- hydroxylated bixbyite In2O3(111), with 3.4 bridging OH per nm², reaction O-H* + In(acac)3 → O-In(acac)2* + Hacac (first ligand exchange), 1.78 nm² cell: r2SCAN+rVV10 (remark: crowded by its periodic images) Bader charge of the reacting H atom at the transition state 0.64 e, Bader charge of the reacting In atom at the transition state 2.03 e
- amorphous TiO2 with 4.1 OH/nm², reaction [C5H5N]H* + HfCl4 → [C5H5N]HfCl3* + HCl at a full inhibitor layer of pyridine (bound by pyridine + H* → C5H6N*; 1.4 per nm²), less one molecule per cell,, 1.46 nm² cell: r2SCAN+rVV10 (remark: one patch of a glass that a learned potential made) Bader charge of the reacting H atom at the transition state 0.40 e, Bader charge of the reacting N atom at the transition state -1.39 e, Bader charge of the reacting Hf atom at the transition state 2.51 e, Bader charge of the reacting Cl atom at the transition state -0.43 e
- bare Mo(110) slab, reaction [C6H5N]H* + SiH2(NEt2)2 → [C6H5N]SiH2(NEt2)* + HNEt2 (SiH2(NEt2)2 = bis(diethylamino)silane) at a full inhibitor layer of aniline (bound by aniline → C6H6N* + ½ H2; 2.6 per nm²), 1.54 nm² cell: r2SCAN+rVV10 (remark: an unconfirmed saddle) Bader charge of the reacting H atom at the transition state 0.46 e, Bader charge of the reacting Si atom at the transition state 2.94 e
- amorphous SiO2 with 4.1 OH per nm², reaction O-H* + Ru(acac)3 → O-Ru(acac)2* + Hacac (Ru(acac)3 = tris(acetylacetonato)ruthenium) at a full inhibitor layer of bis(dimethylamino)dimethylsilane (bound by SiMe2(NMe2)2 + H* → SiC4H12N* + C2H7N; 2.1 per nm²), less one molecule per cell,, 1.45 nm² cell: r2SCAN+rVV10 (remark: one patch of a glass that a learned potential made; the reference layer relaxed to a lower form; the slab has a lower form) Bader charge of the reacting H atom at the transition state 0.66 e, Bader charge of the reacting Ru atom at the transition state 1.67 e
- unmodified (001) face of monoclinic-phase HfO2, etch step *OH + *OH → *O + H2O(g) (H2O forming from OH and a neighbouring OH; once the site has reacted with 2 HBr), 1.06 nm² cell: r2SCAN+rVV10 (remark: the surface is metastable, as it has a lower form) Bader charge of the reacting H atom at the transition state 0.64 e
- amorphous Si3N4 with 4.3 NH2 and 4.3 NH per nm², reaction N-H* + MoCl5 → N-MoCl4* + HCl at a full inhibitor layer of benzoic acid (bound by PhCOOH + NH2* → C7H5O2* + NH3; 4.3 per nm²), 1.16 nm² cell: r2SCAN+rVV10 (remark: an unconfirmed saddle; one patch of a glass that a learned potential made; the slab has a lower form) Bader charge of the reacting H atom at the transition state 0.47 e, Bader charge of the reacting Mo atom at the transition state 2.10 e, Bader charge of the reacting Cl atom at the transition state -0.62 e
- (0001)-oriented GaN with +3.0% in-plane lattice strain and an otherwise H-covered surface, reaction CH3* + H* → CH4(g) (recombinative desorption) at two neighbouring top atoms (Ga-CH3 and Ga-H), H on three top atoms in four, 1.11 nm² cell: r2SCAN+rVV10 Bader charge of the reacting H atom at the transition state 0.08 e, Bader charge of the reacting C atom at the transition state -0.43 e
- TiN(111), with a full layer of O in the places of the next N, and H on one O in three, reaction O-H* + HfI4 → O-HfI3* + HI, 0.93 nm² cell: r2SCAN+rVV10 Bader charge of the reacting H atom at the transition state 0.51 e, Bader charge of the reacting Hf atom at the transition state 2.26 e, Bader charge of the reacting I atom at the transition state -0.52 e
- 4H-SiC(0001) surface with each outermost Si atom capped by a single H, reaction Si-H* + SiMe3(NMe2) → Si-NMe2* + SiHMe3 (SiMe3(NMe2) = (dimethylamino)trimethylsilane), 0.98 nm² cell: r2SCAN+rVV10 (remark: on the hexagonally stacked one of this polytype's two terraces) Bader charge of the reacting H atom at the transition state -0.63 e, Bader charge of the reacting N atom at the transition state -1.51 e
- amorphous Ta2O5 with 4.7 OH per nm², reaction O-H* + MoOCl4 → O-MoCl4(OH)*, 1.27 nm² cell: r2SCAN+rVV10 (remark: one patch of a glass that a learned potential made; the slab has a lower form) Bader charge of the reacting H atom at the transition state 0.64 e, Bader charge of the reacting Mo atom at the transition state 2.56 e
- hydroxylated monoclinic ZrO2 (-111) surface with a bridging OH density of 4.5 nm⁻², reaction O-H* + Si(nPr)(OMe)3 → O-Si(nPr)(OMe)2* + MeOH (Si(nPr)(OMe)3 = trimethoxy(propyl)silane), 1.33 nm² cell: r2SCAN+rVV10 Bader charge of the reacting H atom at the transition state 0.64 e, Bader charge of the reacting Si atom at the transition state 3.21 e
- AlN(10-10) surface with every top-layer Al capped by one NH2 and every top-layer N capped by one H, reaction N-H* + AlMe3 → N-AlMe2* + CH4 (first ligand exchange), 0.93 nm² cell: r2SCAN+rVV10 (remark: other bonds change too) Bader charge of the reacting H atom at the transition state 0.40 e, Bader charge of the reacting Al atom at the transition state 2.43 e, Bader charge of the reacting C atom at the transition state -0.62 e
- native oxide of Co metal (wurtzite CoO(0001) model, 5.7 bridging OH groups per nm²), reaction O-H* + hexyne → O-(hexyne·H)* (hexyne = 3-hexyne), 1.40 nm² cell: r2SCAN+rVV10 Bader charge of the reacting H atom at the transition state 0.56 e, Bader charge of the reacting C atom at the transition state -0.24 e
- hydroxylated α-Al2O3(0001), with 15.3 bridging OH per nm², reaction O-H* + Ta(NMe2)5 → O-Ta(NMe2)4* + HNMe2 (first ligand exchange), 1.37 nm² cell: r2SCAN+rVV10 Bader charge of the reacting H atom at the transition state 0.56 e, Bader charge of the reacting Ta atom at the transition state 2.73 e, Bader charge of the reacting N atom at the transition state -1.20 e
- bare W(110) slab, reaction [C6H5N]H* + Ta(NMe2)5 → [C6H5N]Ta(NMe2)4* + HNMe2 (Ta(NMe2)5 = pentakis(dimethylamido)tantalum) at a full inhibitor layer of aniline (bound by aniline → C6H6N* + ½ H2; 2.0 per nm²), 1.48 nm² cell: r2SCAN+rVV10 (remark: an unconfirmed saddle) Bader charge of the reacting H atom at the transition state 0.49 e, Bader charge of the reacting Ta atom at the transition state 2.62 e
- uncovered Rh(111) surface, reaction C5H5* + H* → CpH (ligand's removal by adsorbed hydrogen; following CpH → C5H5* + H*), 0.99 nm² cell: r2SCAN+rVV10 (remark: r2SCAN+rVV10's magnetism here may be an artefact) Bader charge of the reacting H atom at the transition state 0.04 e
- amorphous MoO3 with 4.1 OH per nm² (a model of molybdenum's native oxide), reaction O-H* + Mo(cht)(CO)3 → O-Mo(CO)3(cht·H)* (Mo(cht)(CO)3 = tricarbonyl(cycloheptatriene)molybdenum), 1.46 nm² cell: r2SCAN+rVV10 (remark: its electronic state is in doubt; one patch of a glass that a learned potential made) Bader charge of the reacting H atom at the transition state 0.42 e, Bader charge of the reacting Mo atom at the transition state 1.53 e, Bader charge of the reacting C atom at the transition state -0.15 e
- bare Co(0001) slab, reaction [C6H5N]H* + Hf(NMe2)4 → [C6H5N]Hf(NMe2)3* + HNMe2 (Hf(NMe2)4 = tetrakis(dimethylamido)hafnium) at a full inhibitor layer of aniline (bound by aniline → C6H6N* + ½ H2; 2.0 per nm²), 1.47 nm² cell: r2SCAN+rVV10 (remark: an unconfirmed saddle) Bader charge of the reacting H atom at the transition state 0.47 e, Bader charge of the reacting Hf atom at the transition state 2.44 e
- bare Ru(0001) slab, reaction triazole → C2H2N3* + H* (by N-H scission; triazole = 1,2,4-triazole), 1.01 nm² cell: r2SCAN+rVV10 Bader charge of the reacting H atom at the transition state 0.21 e
- Cu2O(100) with 5.6 bridging OH per 100 Å² (model for the native oxide on copper), reaction C6H11O* + H* → C6H12O at a full inhibitor layer of 3-hexyne (bound by hexyne + H* → C6H11*; 2.8 per nm²), 1.43 nm² cell: r2SCAN+rVV10 Bader charge of the reacting H atom at the transition state 0.64 e